WSi2 in #139, C11b structure, (010)[100] shear, all other stress components relaxed; r²SCAN (remark: past the first instability in r2SCAN); length of the most stretched W–Si bond at 17.5% shear strain: 2.825 Å; length of the most stretched W–Si bond at 21% shear strain: 2.876 Å; length of the most stretched W–Si bond at 24.5% shear strain: 2.928 Å; length of the most stretched W–Si bond at 28% shear strain: 2.982 Å; length of the most stretched W–Si bond at 29.8% shear strain: 3.009 Å; length of the most stretched W–Si bond at 31.5% shear strain: 3.034 Å